First-principles data

We ran PET-MAD-S 1.6 (machine-learned potential) on a Te-for-S substitution (TeS) (site 1 of 2) in Pt3SnS4Se4 [P-3m1] (sublattice concentration 1/16) (remark: doubtful: it includes the strain energy of another functional's geometry) and found that its substitution energy is 0.2 eV.
When a Bi-for-Hf substitution (BiHf) in HfCa2O4 [Pbam] (sublattice concentration 1/4) is calculated with DFT-PBEsol, the substitution energy is 7.8 eV.
When Bi substituting for Si (site 1 of 4) in TiSi2C3 [Cm] (1 in 16) is calculated with DFT (LDA) (remark: doubtful: it includes the strain energy of another functional's geometry), the substitution energy is 4.5 eV.
We ran DFT-HSE06 on a Ge-for-Sb substitution (GeSb) in Pd2TiSb [P4/mmm] (sublattice concentration 1/8) and found that its substitution energy is 0.3 eV.
We ran DFT-HSE06 on a Mg-for-Zn substitution (MgZn) in MoZnO4 [P2/c] (sublattice concentration 1/8) and found that its substitution energy is -2.9 eV.
We ran DFT (LDA) on a Bi-for-Sb substitution (BiSb) (site 2 of 3) in Al2In2PSb3 [P1] (sublattice concentration 1/12) (remark: doubtful: it includes the strain energy of another functional's geometry) and found that its substitution energy is 0.5 eV.
We ran DFT-r2SCAN on Sb substituting for Te (site 2 of 3) in CdHg3Te4 [Pmn21] (1 in 16) and found that its substitution energy is 1.2 eV.
When Si substituting for Al in TiAuAl [I4mm] (1 in 9) is calculated with PET-OMAD-S (machine-learned potential), the substitution energy is 0.2 eV.
We ran DFT-PBEsol on a Sb-for-vanadium substitution (Sb_{V}) (next to 1 S and 5 Se) in V2Mo2S5Se3 [Pm] (sublattice concentration 1/4) (remark: doubtful: it includes the strain energy of another functional's geometry) and found that its substitution energy is 4.6 eV.
We ran rev-vdW-DF2 on a Ta-for-Ti substitution (TaTi) in AuRuTi2 [P4/mmm] (sublattice concentration 1/16) (remark: doubtful: it includes the strain energy of another functional's geometry) and found that its substitution energy is 0.7 eV.
We ran r²SCAN+D3(BJ)-ATM on Cl substituting for S in CsAu3S2 [P-3m1] (1 in 12) and found that its substitution energy is 0.8 eV.
When a vanadium-for-Nb substitution in Nb2CSi [P63/mmc] (sublattice concentration 1/16) is calculated with r²SCAN+SOC, the substitution energy is 0.3 eV.